| compound | system | theory | remark | lattice thermal conductivity suppression (1 − κL/κL,0) at 300 K [%] | defect contribution to the thermal resistivity at 300 K [m K/kW] |
|---|---|---|---|---|---|
| 4H-carborundum | Al on the Si site (Al_Si), 4H, hexagonal silicon site, -1 charge state, defect density 1e20 cm⁻³, electron-phonon scattering neglected, isotropic average | HSE06 (partly with r²SCAN force constants) + T-matrix and Boltzmann transport | the same calculation in r2SCAN missed its lab check on dopants that give free carriers; the defect's scattering is probably a little low | 11 | 0.26 |